intermetallic Gd2ZnGa3 (space group Cm) | r²SCAN | states at the Fermi level: 0.23 per eV per atom
Fe2SiP (space group Pmc21) | r²SCAN | states at the Fermi level: 0.42 per eV per atom
intermetallic Ba3PdZn3 (space group C2/m) | r²SCAN | states at the Fermi level: 0.62 per eV per atom
yttrium rhodium selenide Y5RhSe4 (space group I4/mmm) | r²SCAN | states at the Fermi level: 0.45 per eV per atom
TaAl3 (space group I4/mmm) | r²SCAN | states at the Fermi level: 0.35 per eV per atom
intermetallic Y2ZrCo2 (space group Immm) | r²SCAN | states at the Fermi level: 0.84 per eV per atom
MoAl (space group P4/nmm) | r²SCAN | states at the Fermi level: 0.43 per eV per atom
intermetallic Ni7Rh (space group Fm-3m) | r²SCAN | states at the Fermi level: 1.19 per eV per atom
intermetallic TiTaV4 (space group F-43m) | r²SCAN | states at the Fermi level: 1.81 per eV per atom
Mg3RhIn (space group C2/m) | r²SCAN | states at the Fermi level: 0.41 per eV per atom
intermetallic Zr2Pd4Zn3 (space group C2/m) | r²SCAN | states at the Fermi level: 0.35 per eV per atom
mercury chloride Hg2Cl5 (space group C2/c) | r²SCAN+rVV10 | states at the Fermi level: 0.11 per eV per atom
intermetallic Ni2PtAu (space group Pmmm) | r²SCAN | states at the Fermi level: 0.91 per eV per atom
Hf9Mo4As (space group P63/mmc) | r²SCAN | states at the Fermi level: 0.53 per eV per atom
UAu2Si2 (space group P4/nmm) | r²SCAN | states at the Fermi level: 0.44 per eV per atom
intermetallic Sc3MgAl2 (space group P4/mmm) | r²SCAN | states at the Fermi level: 0.59 per eV per atom